r²SCAN+rVV10 run on a regular In-O bond near the interface of Al2O3 on cation-terminated In0.5Ga0.5As(001), 0.5 Å into the amorphous Al2O3 from interface 1, the upper cation-terminated (001) face of In0.5Ga0.5As against Al2O3, total charge 0, reaction: among the atoms of In-O + HF, a step that breaks In-O and F-H and forms O-H (remark: one path at one site in one model; not checked against measurements) finished: initial-state energy relative to the isolated neutral site and gas-phase HF = 0.29 eV, ΔEFS vs. neutral site + HF(g) = -0.78 eV